Computed values

ordered Mg$_{0.5}$Zn$_{0.5}$S$_{0.25}$Te$_{0.75}$ (Pm), biaxial ε$_{∥}$ = +1.6%, (001) plane by HSE06@PBE → theoretical band gap 1.4 eV